DFT results

Calculations on IrZr2 (#140) (applied [100]–[001] shear of +1.5%) with PET-OMat-S (machine-learned potential) (remark: without LO-TO splitting) yield a highest phonon wavenumber at q = 0 (without LO–TO splitting) of 193 cm⁻¹.
Calculations on ZnTiMg (#129) with DFT-HSE06 (remark: without LO-TO splitting) yield a highest phonon wavenumber at q = 0 (without LO–TO splitting) of 281 cm⁻¹.